First-principles data

At the r²SCAN+rVV10 with independent particles and HSE06's gap, at long wavelengths level, PbSn3O8 (Pmn2_1) (gap: HSE06, wavelength: 450, thickness: 500) shows a static refractive index in the independent-particle approximation of 2.07 and a zero-frequency birefringence at the independent-particle level of 0.077.

According to r²SCAN with independent particles and HSE06's gap, at long wavelengths, RbLi2P (Pmmn) (gap: HSE06, wavelength: 589, thickness: 500) has a static refractive index in the independent-particle approximation of 2.29 and a zero-frequency birefringence at the independent-particle level of 0.106.